Q: What does PET-OMat-S (machine-learned potential) give for BaAgGa3 (space group I4mm)?
A: The shear modulus (Hill average) is 22.89 GPa, the Young's modulus (Hill average) is 58.43 GPa, the elastic constant C11 is 74.49 GPa, the elastic constant C12 is 21.12 GPa, the elastic constant C13 is 31.52 GPa and the elastic constant C33 is 75.99 GPa.

Task: estimate the PET-OMAD-S+D3(BJ) (machine-learned potential) result for Na3YCl6 (space group R-3).
Answer: shear modulus (Hill average) 9.26 GPa, Young's modulus (Hill average) 24.64 GPa, elastic constant C11 31.76 GPa, elastic constant C12 16.34 GPa, elastic constant C13 21.68 GPa and elastic constant C33 40.38 GPa

Task: estimate the PET-OMAD-S+D3(BJ) (machine-learned potential) result for AgCuMgSiS4 (space group I-4).
Answer: shear modulus (Hill average) 20.09 GPa, Young's modulus (Hill average) 55.69 GPa, elastic constant C11 103.3 GPa, elastic constant C12 74.98 GPa, elastic constant C13 71.47 GPa and elastic constant C33 91.15 GPa

Q: What does PET-MAD-S 1.6 (machine-learned potential) give for Ti5Mg3 (space group Cmmm)?
A: The shear modulus (Hill average) is 34.86 GPa, the Young's modulus (Hill average) is 90.88 GPa, the Poisson's ratio (Hill average) is 0.303, the longitudinal speed of sound in a polycrystal is 5.945 km/s, the transverse speed of sound in a polycrystal is 3.158 km/s and the elastic Debye temperature is 396.9 K.

Q: What does PET-MAD-S 1.6 (machine-learned potential) give for Ta2VMo5 (space group I4/mmm)?
A: The shear modulus (Hill average) is 82.19 GPa, the Young's modulus (Hill average) is 213.4 GPa, the elastic constant C11 is 281.9 GPa, the elastic constant C12 is 139.3 GPa, the elastic constant C13 is 106.8 GPa and the elastic constant C33 is 315.6 GPa.

Q: What does PET-OMat-S (machine-learned potential) give for FeIrNiAl (space group Pmmm)?
A: The shear modulus (Hill average) is 76.85 GPa, the Young's modulus (Hill average) is 202.9 GPa, the Poisson's ratio (Hill average) is 0.320, the longitudinal speed of sound in a polycrystal is 5.175 km/s, the transverse speed of sound in a polycrystal is 2.662 km/s and the elastic Debye temperature is 379.7 K.

Q: What does PET-OMat-S (machine-learned potential) give for Ru7Mn3 (space group P3m1)?
A: The shear modulus (Hill average) is 159.5 GPa, the Young's modulus (Hill average) is 405.5 GPa, the elastic constant C11 is 513.6 GPa, the elastic constant C12 is 176.0 GPa, the elastic constant C13 is 188.1 GPa and the elastic constant C33 is 527.4 GPa.

Task: estimate the MACE-MPA-0 (machine-learned potential) result for Mn3Fe4Co (space group P2/m).
Answer: shear modulus (Hill average) 73.90 GPa, Young's modulus (Hill average) 183.6 GPa, Poisson's ratio (Hill average) 0.242, longitudinal speed of sound in a polycrystal 5.167 km/s, transverse speed of sound in a polycrystal 3.014 km/s and elastic Debye temperature 442.1 K

Q: What does GGA-PBEsol give for Ba2GaNbO6 (space group Fm-3m)?
A: The shear modulus (Hill average) is 90.37 GPa, the Young's modulus (Hill average) is 229.6 GPa, the Poisson's ratio (Hill average) is 0.271, the longitudinal speed of sound in a polycrystal is 6.476 km/s and the transverse speed of sound in a polycrystal is 3.632 km/s.

Task: estimate the GGA-PBEsol result for CuIn2PSe2 (space group I-4m2).
Answer: shear modulus (Hill average) 25.29 GPa, Young's modulus (Hill average) 67.06 GPa, elastic constant C11 106.2 GPa, elastic constant C12 33.82 GPa, elastic constant C13 53.41 GPa and elastic constant C33 83.62 GPa

Task: estimate the PET-OMat-S (machine-learned potential) result for CdPb2SnS4 (space group C2/m) (at the lattice parameters of MgPb2SnS4).
Answer: shear modulus (Hill average) 22.41 GPa, Young's modulus (Hill average) 59.97 GPa, Poisson's ratio (Hill average) 0.338, longitudinal speed of sound in a polycrystal 3.720 km/s, transverse speed of sound in a polycrystal 1.841 km/s and elastic Debye temperature 212.5 K

Task: estimate the MACE-MPA-0 (machine-learned potential) result for EuAu3Ga (space group I4mm) (remark: doubtful: it relaxed to a cell whose proportions differ from the given one's by over 8%).
Answer: shear modulus (Hill average) 5.47 GPa, Young's modulus (Hill average) 15.97 GPa, elastic constant C11 76.33 GPa, elastic constant C12 54.90 GPa, elastic constant C13 74.26 GPa and elastic constant C33 101.2 GPa

Task: estimate the MACE-MPA-0 (machine-learned potential) result for Hf3Mo2C2N3 (space group R3m).
Answer: shear modulus (Hill average) 130.6 GPa, Young's modulus (Hill average) 337.7 GPa, elastic constant C11 451.4 GPa, elastic constant C12 179.8 GPa, elastic constant C13 183.5 GPa and elastic constant C33 447.9 GPa

Task: estimate the SevenNet-0 (machine-learned potential) result for CsScMgF6 (space group P312).
Answer: shear modulus (Hill average) 11.93 GPa, Young's modulus (Hill average) 31.30 GPa, elastic constant C11 64.13 GPa, elastic constant C12 32.40 GPa, elastic constant C13 15.02 GPa and elastic constant C33 27.70 GPa

Task: estimate the GGA-PBEsol result for LiSnNO (space group Pmmn).
Answer: shear modulus (Hill average) 74.89 GPa, Young's modulus (Hill average) 184.5 GPa, Poisson's ratio (Hill average) 0.232, longitudinal speed of sound in a polycrystal 5.952 km/s and transverse speed of sound in a polycrystal 3.517 km/s

Task: estimate the PET-OMAD-S (machine-learned potential) result for Ga2AlAs2Bi (space group P3m1).
Answer: shear modulus (Hill average) 25.96 GPa, Young's modulus (Hill average) 67.03 GPa, elastic constant C11 86.29 GPa, elastic constant C12 38.53 GPa, elastic constant C13 30.61 GPa and elastic constant C33 110.2 GPa